[HSE06 on r2SCAN geometries] amorphous InGaZnO4 (cooled at 270 K/ps), O atom (bonded to 2 In and 1 Ga; 3.71 Å from the defect) at an O vacancy (charge +2; the missing O was bonded to 2 In and 1 Ga; nearest metals In at 2.6 Å, In at 2.6 Å, Zn at 2.8 Å, In at 2.9 Å and Ga at 3.1 Å) (remark: such values missed their lab check; a learned potential made the glass): ¹⁷O QCC (C_Q) = 4.49 MHz
[HSE06 on r2SCAN geometries] amorphous GaZnO_x (Ga/Zn = 5/1), O atom (bonded to 2 Ga and 1 Zn; 3.88 Å from the defect) at an O vacancy holding one H (charge -1; as H on metal; the missing O was bonded to 2 Ga and 2 Zn; nearest metals Ga at 1.4 Å, Ga at 1.7 Å, Ga at 2.1 Å, Ga at 3.0 Å and Ga at 3.6 Å) (remark: such values missed their lab check; a learned potential made the glass; metals trap two of the electrons, and in HSE06 such forms are almost never as stable as charge +1; the sign means little, as η is near 1): ¹⁷O QCC (C_Q) = -4.24 MHz
[r2SCAN] amorphous InGaO_x (In/Ga = 1/2), O atom (bonded to 1 In and 3 Ga at 1.96 to 2.24 Å), defect-free, melt-quenched sample 1 (remark: such values missed their lab check; a learned potential made the glass): ¹⁷O QCC (C_Q) = 3.67 MHz, quadrupolar asymmetry parameter η_Q = 0.54
[HSE06 on r2SCAN geometries] amorphous InZnO_x (In/Zn = 2/1), O atom (bonded to 4 In; 2.69 Å from the defect) at an O vacancy (charge +2; the missing O was bonded to 3 In; nearest metals In at 2.1 Å, In at 2.6 Å, In at 3.4 Å, In at 3.5 Å and In at 3.5 Å) (remark: such values missed their lab check; a learned potential made the glass): ¹⁷O QCC (C_Q) = -4.08 MHz